* ILi (space group P6$_{3}$mc), under biaxial strain of -0.75% in the (0001) plane: DFT (PBEsol) strain normal to the (0001) plane 0.769 %
* ordered In$_{0.5}$Al$_{1.5}$O$_{3}$ (space group R32), under biaxial strain of +1% in the (0001) plane: DFT (PBEsol) strain normal to the (0001) plane -0.612 %
* wurtzite GaP (space group P6$_{3}$mc), under biaxial strain of +2% in the (0001) plane: DFT (PBE) strain normal to the (0001) plane -0.648 %
* CrZrCN (space group R3m), -1% biaxial strain in the (0001) plane: DFT (PBEsol) (remark: not the ground state) strain normal to the (0001) plane 0.640 %
* S$_{4}$VZr (space group P$\bar{3}$m1), under biaxial strain of -0.5% in the (0001) plane: PBE+D3(BJ) strain normal to the (0001) plane 0.200 %
* ordered Sn$_{0.125}$Ge$_{0.625}$Si$_{0.25}$ (space group R3m), under biaxial strain of +0.75% in the (0001) plane: DFT (PBE) strain normal to the (0001) plane -0.320 %
* CSSc$_{2}$ (space group P3m1), under biaxial strain of -2.25% in the (0001) plane: DFT (PBE) strain normal to the (0001) plane 2.252 %
* AlB5N6 (space group R32), -1% biaxial strain in the (0001) plane: PBE+D3(BJ) strain normal to the (0001) plane -0.010 %
* Zn3SeTe2 (space group P3m1), +2% biaxial strain in the (0001) plane: DFT (r2SCAN) strain normal to the (0001) plane -1.030 %
* Se (space group P3121), -1% biaxial strain in the (0001) plane: PBE+D3(BJ) strain normal to the (0001) plane 0.575 %
* MgZn4CdO6 (space group P3m1), +1.6% biaxial strain in the (0001) plane: DFT (PBE) strain normal to the (0001) plane -1.518 %
* BiFe2AlO6 (space group R3), -3% biaxial strain in the (0001) plane: DFT (PBE) strain normal to the (0001) plane 3.510 %
* ScGe2SbTe5 (space group P3m1), +1.5% biaxial strain in the (0001) plane: rev-vdW-DF2 strain normal to the (0001) plane -1.222 %
* AlO$_{4}$ScZn (space group R3m), under biaxial strain of -3.6% in the (0001) plane: DFT (PBEsol) strain normal to the (0001) plane 3.035 %
* α-O$_{2}$Pt (space group P$\bar{3}$m1), under biaxial strain of +2.4% in the (0001) plane: PBE+D3(BJ) strain normal to the (0001) plane -2.855 %
* As$_{2}$Ga$_{3}$P (space group P3m1), under biaxial strain of +0.75% in the (0001) plane: DFT (PBE) strain normal to the (0001) plane -0.305 %
* GePb$_{4}$SeTe$_{4}$ (space group R3m), under biaxial strain of -1.6% in the (0001) plane: DFT (PBEsol) strain normal to the (0001) plane 1.694 %
* Na$_{2}$OS (space group P31m), under biaxial strain of -2% in the (0001) plane: DFT (PBE) strain normal to the (0001) plane 1.029 %
* ordered Ba$_{1.5}$Sr$_{1.5}$MnN$_{3}$ (space group P$\bar{6}$), under biaxial strain of +3% in the (0001) plane: DFT (PBEsol) strain normal to the (0001) plane -2.000 %
* GaIn$_{5}$N$_{6}$ (space group P3m1), under biaxial strain of +3% in the (0001) plane: DFT (PBEsol) strain normal to the (0001) plane -2.253 %
* In3GaSe4 (space group P3m1), -1% biaxial strain in the (0001) plane: PBE+D3(BJ) strain normal to the (0001) plane 0.603 %
* ordered In$_{0.75}$Al$_{0.25}$P (space group R3m), under biaxial strain of -2% in the (0001) plane: DFT (PBEsol) strain normal to the (0001) plane 1.226 %
* ilmenite-type LiNbO3 (space group R-3), -1.2% biaxial strain in the (0001) plane: DFT (PBEsol) strain normal to the (0001) plane 0.424 %
* Au2In6Sn (space group P-3m1), +1.2% biaxial strain in the (0001) plane: DFT (r2SCAN) strain normal to the (0001) plane -0.778 %